Computed values

compound & case & theory & principal ¹⁷O hyperfine value (smallest in size) [MHz] & principal ¹⁷O hyperfine value (middle in size) [MHz] & principal ¹⁷O hyperfine value (largest in size) [MHz] & core-polarization part of the isotropic ¹⁷O hyperfine coupling [MHz] \\
\hline
baddeleyite-type hafnium dioxide & V_O-W_Hf, charge +2, spin 1, on the O site with 3 Hf at a mean 2.08 Å, about C1 symmetry, nucleus: O with 1 W at 1.93 Å and 2 Hf at 2.12 to 2.22 Å, 1.93 Å from the atom with the most spin & HSE06 & 3.86 & -5.44 & 8.17 & 0.48 \\